First-principles data

With rev-vdW-DF2, we obtain for an ordered monolayer of the phosphonic acid C4H11O3P (R-PO(OH)2 → RPO3H* + ½ H2, R = butyl) on pristine Ta(110) (4.35 molecules per nm², 1 per cell) (remark: not checked against measurements) an energy change per molecule on reaction of the gas with the uncoated surface (negative if energy is released) of -3.31 eV, a grafting energy per unit area from the vapour onto the ungrafted surface (negative = favourable) of -14.4 eV/nm² and a bare-substrate work function of 5.03 eV.
Calculations on a single N-for-O substitution in an amorphous oxide with cation composition In:Ga:Zn = 5:1:6 (at an O site originally bonded to In at 2.03 Å, Zn at 2.05 Å, In at 2.09 Å, Zn at 2.44 Å, Fermi level at the conduction band minimum, against ½N2 and ½O2) with HISS (remark: a learned potential made the glass; not checked against measurements, and a related check on crystals missed; one site in one model) yield an E_f (q = +1) of 5.65 eV and an E_f (q = -1) of 4.26 eV.
With DFT-LDA, we obtain for a periodic stack of TiO2 and SiO2 (100) layers sharing one rutile lattice (7 and 1 cation planes in turn, stress-free, space group P2/m, the ideal rutile cell's axes) (remark: not checked against measurements) a lattice constant a of 4.528 Å, a lattice parameter b of 4.492 Å, a c-axis lattice constant of 2.887 Å, a Vf.u. of 29.36 Å3 and a maximum lattice angle deviation from 90° of 0.3 °.
Calculations on interstitial H in amorphous In-Zn oxide (In:Zn = 5:1) (charge -1, with H bonded to In at 1.85 Å, In at 1.88 Å, and 2.62 Å from the nearest O) with r2SCAN meta-GGA (remark: a learned potential made the glass; this method's wavenumbers just missed their lab check) yield a highest harmonic wavenumber of H of 1683 cm-1 and a Bader charge of H of -0.46 e.
With r2SCAN+rVV10, we obtain for bis(tert-butylimido)bis(dimethylamido)molybdenum adsorbed on a full inhibitor layer of acetylacetone (enol) (bound by Hacac → C5H7O2* + ½ H2; 3.4 per nm²), less one molecule per cell, on clean (100)-oriented TiN surface (1.78 nm² cell) (remark: not checked against measurements) an energy of molecular adsorption, with negative values meaning bound of -0.84 eV.
With scalar-relativistic r2SCAN, we obtain for an isolated system of one neutral sulfur atom and one neutral lanthanum atom (lowest electronic state found, spin-unrestricted) a S² expectation value at an internuclear distance of 2 Å of 0.75 and a S² expectation value at an internuclear distance of 2.2 Å of 0.75.
With optB88-vdW//rev-vdW-DF2, we obtain for Si-terminated TiSi(210) (lattice constants b < c < a) with adsorbed SiI3N(CH3)2 (remark: the same calculation in rev-vdW-DF2 missed its lab check on binding energies) a harmonic free energy of adsorption at 10 Pa and 200 °C of -0.03 eV, a harmonic free energy of adsorption at 10 Pa and 300 °C of 0.26 eV and a harmonic free energy of adsorption at 10 Pa and 400 °C of 0.55 eV.
With CCSD(T)//ωB97X-D3(BJ), we obtain for gas-phase negative ion formation via e⁻ + CF3OCF3 → CF3OCF2 + F⁻ (parent molecule: bis(trifluoromethyl) ether) (remark: not checked against measurements) a thermochemical onset at 0 K of 2.06 eV.
Calculations on the inward H diffusion step at the NiSi(111) surface terminated by Ni and Si (axes b < a < c, 1.3 H atoms/nm², from its most stable site on the surface to that up to 2.15 Å deep) with rev-vdW-DF2 (remark: not checked against measurements; a lower route may have been missed) yield an effective barrier for the overall process, ZPE not included of 1.28 eV, a ΔZPE‡ of -0.04 eV and a pre-exponential factor at 300 °C of 7.7e+12 s⁻¹.
Calculations on interstitial N at the coincidence interface of B20 CoSi(001) with O-terminated α-quartz SiO2(0001) (one solute atom per 1.54 nm², matched at 8:7 surface cells, rotated by 0°, SiO2 strained by 2.9% and 1.8%) with RPBE (remark: the same calculation in r2SCAN missed its lab check; an idealized interface, with no sites tried inside the SiO2; the partner has distorted; the host has moments that may be an artifact; the interface was relaxed in a higher electronic state; the conductor would break within itself first; the fracture surfaces are metastable; the bare oxygen-rich face may have a lower form) yield a ΔW_sep per solute atom (Rice-Wang), solute on the CoSi fracture surface, negative for embrittlement of -0.33 eV.
With HSE06 + Boltzmann transport with a constant mean free path, we obtain for PtBi2 (space group Pbca) (r2SCAN structure, axes a < b < c) (remark: the same calculation in r2SCAN missed its lab check; without dispersion, so weakly bound layers or chains may lie too far apart) an ordinary Hall coefficient R0 at 295 K in a weak field parallel to a (negative for electron-like carriers) of -4.16 ×10⁻¹⁰ m³/C, an ordinary RH at 295 K (H ∥ b, low-field limit, negative if electron-like) of -10.1 ×10⁻¹⁰ m³/C, a low-field ordinary Hall coefficient RH at 295 K for B ∥ c of -9.02 ×10⁻¹⁰ m³/C and an ordinary Hall effect (OHE) coefficient averaged over orientations at 295 K (weak field, negative for electrons) of -7.77 ×10⁻¹⁰ m³/C.
With PBE0-D3(BJ)/SMD//B3LYP-D4 with 12 explicit outer waters, we obtain for the 1e⁻ reduction of aqueous [RuF(OH)2(H2O)3]⁺ (remark: the method's mean absolute error on like measurements is 0.19 V) a standard reduction potential vs. SHE of 0.70 V.
Calculations on gaseous GaCl3(C2H4) (name: trichloro(ethylene)gallium) with ωB97M-V without VV10//ωB97X-D3(BJ) yield a permanent dipole moment of 3.99 D.
Calculations on the reaction HF(g) → HF(surface, split or whole) on α-cristobalite SiO2(101) with 4.9 single silanols per nm², after adsorbing 2.5 HF per nm² (1.63 nm² cell) with (RPA+rSE)@PBEsol//r2SCAN+rVV10 (remark: not checked against measurements) yield a mean energy change of the reaction on going from zero to this coverage of -1.05 eV.
Calculations on InCl2⁺ formation from gas-phase InCl2I (e⁻ + InCl2I → InCl2⁺ + I + 2e⁻) with ωB97M-V//ωB97X-D3(BJ) (remark: not checked against measurements) yield a thermochemical onset at 0 K of 10.65 eV.
With transition-state theory on rev-vdW-DF2//r2SCAN+rVV10, we obtain for the reaction [C6H5N]H* + HfCl4 → [C6H5N]HfCl3* + HCl at a full inhibitor layer of aniline (bound by aniline + OH* → C6H6N* + H2O; 3.6 per nm²) on wurtzite CoO(0001) with 5.7 bridging OH per nm² (a model of native cobalt oxide) (1.40 nm² cell, gas at 10 Pa) (remark: not checked against measurements; from a constrained structure, not a true saddle; the products lie above the transition state; this method nearly closes the oxide's gap; with estimated vibrations) a lg(k/s⁻¹) for the reaction starting from the adsorbed state, 250 °C of -21.7.